First-principles data

DFT-PBEsol predicts that a neutral Hf-site vacancy (site 4 of 4) in Hf4NbCN4 [R3m] (30-atom host supercell) (remark: doubtful: it relaxed to a cell whose proportions differ from the given one's by over 8%) has an average DOS within approximately ±0.4 eV of the Fermi level of 0.268 states/eV per atom.
N12 gives a neutral interstitial H atom in YPd6Al [P4/mmm] (32-atom host supercell) an average DOS within approximately ±0.4 eV of the Fermi level of 0.582 states/eV per atom.
rVV10 predicts that a neutral Mo-site vacancy in WTiMo2Se8 [Imm2] (24-atom host supercell) has an average DOS within approximately ±0.4 eV of the Fermi level of 0.532 states/eV per atom.
HISS gives neutral interstitial Zr in Zr4CO [Pnc2] (24-atom host supercell) an average DOS within approximately ±0.4 eV of the Fermi level of 0.416 states/eV per atom.